{"compound": "Nb₉Cu", "space_group": "#166", "method": "DFT (PBEsol)", "cell volume per atom [Å3/atom]": 17.0}
{"compound": "Rb₂YbPt₆", "space_group": "#166", "method": "DFT (r2SCAN)", "cell volume per atom [Å3/atom]": 23.6}
{"compound": "Cs₂Hg₃Te₄", "space_group": "#60", "method": "r2SCAN+rVV10", "cell volume per atom [Å3/atom]": 37.6}
{"compound": "IrAl₂", "space_group": "#225", "method": "DFT (PBE)", "cell volume per atom [Å3/atom]": 17.1}